DFT results

compound; symmetry; system; method; remark; formation energy E_f [eV]
Y3Fe4Si4; I-43m; neutral yttrium vacancy defect, 33-atom cell, from the pure elements; r2SCAN+rVV10; -; 3.61
TiSn2PtSe8; P1; neutral selenium self-interstitial, 24-atom cell, from the pure elements; rVV10; -; 1.29
HfRhNi2; P4/mmm; neutral carbon interstitial, 32-atom cell, from the pure elements; MACE-MPA-0 (machine-learned potential); -; 0.42
TaMoS2Se2; Pmc21; neutral Se-on-S antisite (next to 1 Mo and 2 Ta), 24-atom cell, from the pure elements; r2SCAN+SOC; doubtful: it includes the strain energy of another functional's geometry; 0.49
Hf4GePN2; P-6m2; neutral O interstitial, 32-atom cell, from the pure elements; MACE-MPA-0 (machine-learned potential); -; -2.25
Sc3ZrO; Pm-3m; neutral zirconium vacancy defect, 40-atom cell, from the pure elements; r2SCAN+SOC; -; 0.69
Ca2Zn7Ga; P-4m2; neutral zinc vacancy defect (site 1 of 5), 30-atom cell, from the pure elements; PBEsol; -; 0.84
NbVMo2; Fm-3m; neutral vanadium on the niobium site, 32-atom cell, from the pure elements; PBEsol; -; 0.01
Zr3Mn8Ga; P3m1; neutral manganese vacancy defect (next to 6 Mn), 36-atom cell, from the pure elements; PBEsol; -; 2.03
ScNi6P4; P-6m2; neutral nickel vacancy defect (4-fold site), 33-atom cell, from the pure elements; MACE-MPA-0 (machine-learned potential); -; 1.02
MgPd5Ga; P4/mmm; neutral palladium vacancy defect (11-fold site), 28-atom cell, from the pure elements; LDA; doubtful: it includes the strain energy of another functional's geometry; 1.40
TiCuAl; I4mm; neutral Ti vacancy, 27-atom cell, from the pure elements; HSE06; doubtful: it includes the strain energy of another functional's geometry; 2.34
Ba2OsH6; Fm-3m; neutral osmium vacancy defect, 36-atom cell, from the pure elements; LDA; doubtful: it includes the strain energy of another functional's geometry; 5.72
Ti6In2N; P-3m1; neutral indium vacancy defect, 27-atom cell, from the pure elements; r2SCAN; -; 4.15
ZrNiCuZn; F-43m; neutral Ni vacancy, 32-atom cell, from the pure elements; LDA; doubtful: it includes the strain energy of another functional's geometry; 1.15
ordered W0.25Mo0.75S1.5Te0.5; P-6m2; neutral molybdenum vacancy defect (next to 6 S), 36-atom cell, from the pure elements; MACE-MPA-0 (machine-learned potential); doubtful: it includes the strain energy of another functional's geometry; 5.29